hexagonal Rb3S32Ta3W13 (P-6m2) by derived from HSE06, and from the study of doping limits (r2SCAN+rVV10, against HSE06's band edges) => span between the two doping limits 0.47 eV
monoclinic B5C2N5 (Cm) by r2SCAN => volume 9.3 Å³/atom
tetragonal BaHgTe2 (I4/mcm) by r2SCAN+rVV10 => formation energy -1.09 eV/atom
LiTaB3 (R-3m) by r2SCAN => bulk modulus 89 GPa
L21 Co2GaTa by r2SCAN => largest atomic moment 1.16 μB, magnetisation 0.45 T, size of the spin polarisation at Fermi level 100 %, lead of parallel spins over the best other order 131 meV per magnetic atom
orthorhombic Ni2PbV (Pmmn) by r2SCAN => theoretical band gap 0.00 eV
monoclinic HfMg2Se8Sn2 (P2_1) by HSE06 => theoretical least direct gap 1.65 eV
hexagonal B2CdNi3 (P6_222) by r2SCAN => volume 10.2 Å³/atom
monoclinic Al2CdP4Si (Pc) by r2SCAN+rVV10 => density 3.19 g/cm³, energy above competing phases 23 meV/atom, cohesive energy 3.97 eV/atom
tetragonal Ba3Ge2Si2Te (I-42m) by r2SCAN => electronic permittivity by r2SCAN 9.32
triclinic HgMnO3 (P-1) by r2SCAN+U => theoretical least direct gap 1.67 eV
wurtzite manganese monoxide by r2SCAN => formation energy -1.90 eV/atom; vs measured: MnO (manganosite, Fm-3m): formation enthalpy = -1.99 eV/atom (298 K)